compound; space group; system; experimental value; method; remark; theoretical band gap [eV]
Ga4Mo2Ti5Hf; C2/m; -; -; vdW-DF2; -; 0.00
Hf3STe3Se2; P1; -; -; rVV10; -; 0.00
Cu3IrHg2; R-3m; -; -; HISS; -; 0.00
Mg2CdZn2Se5; I-4m2; -; -; PBE0-1/3+SOC; -; 3.54
MgNaRbO2; C2/c; under 10 GPa pressure; -; DFT-HSE06; -; 5.07
MgCdZn3O5; R3m; -; -; HISS+SOC; -; 2.80
YLaTe2F2; P2/m; -; -; DFT-HSE06; -; 1.24
PbAl4Sb4S; R3m; on the lattice of CdAl4Sb4S; -; DFT (LDA); -; 0.61
AlSc3O; P63/mmc; -; -; DFT-HSE06; -; 0.00
trigonal Se; -; -; band gap = 1.79 eV; HSE06+D3(BJ); -; 1.62
TiNi3; Fmmm; -; -; HISS+SOC; -; 0.00
half-Heusler BiNiY; -; under 8 GPa pressure; -; GW (G₀W₀@PBE); -; 0.77
Cd4MgHgSe5Te; Cm; -; -; DFT-PBEsol; -; 0.37
InS; R-3m; biaxial ε∥ = -1%, (0001) plane; unstrained InS (orthorhombic, Pnnm): band gap = 1.9 eV; B1WC; -; 1.80
Zn4SbPN6; Cm; -; -; TASK; -; 2.22
TaSi5Mo2Ru4; I4/mmm; -; -; DFT-HSE06; -; 0.00
Al2GaAs2Sb; I-4m2; +2.25% uniaxial deformation along [100]; -; DD-r2SCANH; -; 1.49
Cu2IrHf; P4/mmm; -; -; DFT-HSE06; -; 0.00
CdGaAsSe; R3m; -; -; DD-r2SCANH; -; 1.07
AgCsCl2; R-3m; -; AgCsCl2 (Cmcm): optical gap = 4.38 eV (powder, indirect, microcrystals grown with NaCl additive (Na/Ag = 0.5), Tauc plot); DFT-r2SCAN; -; 4.17
GaNbO4; I-4m2; on the lattice of AlNbO4; -; M06-SX; -; 3.76
AuCaAs; Cmcm; -; -; DFT-r2SCAN; -; 0.00
CdAsSe3; R-3; on the lattice of CdPSe3; -; HSE06+D3(BJ); -; 1.92
OsBaAsO6; P312; -; -; DFT-HSE06; not the ground state; 1.41
NiP; Cmcm; -; -; DFT-HSE06; -; 0.00
Zn2SiO4; Cmc21; -; Zn2SiO4 (willemite, R-3): band gap = 5.4 eV; DFT-HSE06; -; 4.18
PbBaTe2; R3m; -; -; B3LYP; -; 2.40
Sn2CuPd2; P-3m1; at the lattice parameters of Pd2AgSn2; -; DFT-HSE06; -; 0.00
NaRb2AsCl6; Fm-3m; -; -; DFT-HSE06; -; 3.97
ordered CdS0.4Te0.6; Imm2; -; -; GW (G₀W₀@r2SCAN); -; 1.29
GaN; P63/mmc; -; GaN (phase not stated): band gap = 3.4 eV (direct, approximate); DFT-HSE06; -; 2.64
TaAlSr2O6; I4/m; -; -; DFT-HSE06; -; 5.27